Computed values

transition-state theory on rev-vdW-DF2//r²SCAN+rVV10 gives the reaction [C4H10N]* + MoCl5 → Cl* + [C4H10N]MoCl4* at a full inhibitor layer of butylamine (bound by BuNH2 → C4H10N* + ½ H2; 5.6 per nm²), less one molecule per cell, on clean (100) surface of TiN (1.78 nm² cell, gas at 10 Pa) (remark: not checked against measurements; from a constrained structure, not a true saddle; in the adsorbed product the ligand only bridges to the surface; no saddle was found; the product can fall back, so it assumes a further step that takes 1 s; the separated products may be too high; with estimated vibrations) a log₁₀ of the net reaction rate per surface site (s⁻¹) at 250 °C, side reactions ignored of -1.9, a log₁₀ of the net reaction rate per surface site (s⁻¹) at 400 °C, side reactions ignored of -1.5 and a log₁₀ of the net reaction rate per surface site (s⁻¹) at 550 °C, side reactions ignored of -1.9.

transition-state theory on ωB97M-V//r²SCAN+rVV10 predicts that the reaction O-H* + HfCl4 → O-HfCl3* + HCl at a full inhibitor layer of imidazole (bound by imidazole + OH* → C3H3N2* + H2O; 3.3 per nm²) on amorphous HfO₂ surface with an OH density of 6.7 nm⁻² (1.19 nm² cell, gas at 10 Pa) (remark: not checked against measurements; an unconfirmed saddle; one patch of a glass that a learned potential made; the separated products may be too high; with estimated vibrations) has a log₁₀ of the net reaction rate per surface site (s⁻¹) at 150 °C, side reactions ignored of -0.2, a log₁₀ of the net reaction rate per surface site (s⁻¹) at 250 °C, side reactions ignored of 2.4 and a log₁₀ of the net reaction rate per surface site (s⁻¹) at 350 °C, side reactions ignored of 3.8.

transition-state theory on r²SCAN+rVV10 gives the reaction [C4H9S]* + MoO2Cl2 → Cl* + [C4H9S]MoO2Cl* at a full inhibitor layer of butanethiol (bound by BuSH → C4H9S* + ½ H2; 6.1 per nm²) on bare W(110) surface (1.48 nm² cell, gas at 10 Pa) (remark: not checked against measurements; from a constrained structure, not a true saddle; the adsorbed precursor is ionized, so this holds only at about one per cell; the top may be a constrained point on the way into the layer; with estimated vibrations) a log₁₀ of the net reaction rate per surface site (s⁻¹) at 250 °C, side reactions ignored of -15.1, a log₁₀ of the net reaction rate per surface site (s⁻¹) at 400 °C, side reactions ignored of -11.9 and a log₁₀ of the net reaction rate per surface site (s⁻¹) at 550 °C, side reactions ignored of -9.8.

transition-state theory on optB88-vdW//r²SCAN+rVV10 gives the reaction [C4H9S]* + Ru(C6H6)(chd) → [C4H9S]Ru(C6H6)* + chd (Ru(C6H6)(chd) = (benzene)(1,3-cyclohexadiene)ruthenium) at a full inhibitor layer of butanethiol (bound by BuSH → C4H9S* + ½ H2; 6.1 per nm²), less one molecule per cell, on bare Cu(111) surface (1.48 nm² cell, gas at 10 Pa) (remark: not checked against measurements; from a constrained structure, not a true saddle; its electronic state is in doubt; the final products' energy is unknown; with estimated vibrations) a log₁₀ of the net reaction rate per surface site (s⁻¹) at 150 °C, side reactions ignored of -41.2, a log₁₀ of the net reaction rate per surface site (s⁻¹) at 250 °C, side reactions ignored of -33.5 and a log₁₀ of the net reaction rate per surface site (s⁻¹) at 350 °C, side reactions ignored of -28.2.